DFT results

Within DFT-r2SCAN, tetragonal Hf$_{5}$MnSb$_{2}$ (I4/mcm, tetragonal) is found to have an absolute value of the spin moment μ$_{S}$ at the Hf site (SOC included) of 0.14 μ_B, an absolute value of the spin moment μ$_{S}$ at the Mn site (SOC included) of 2.63 μ_B and a total spin moment M$_{spin}$ with spin–orbit coupling (SOC) of 1.75 μB per formula unit.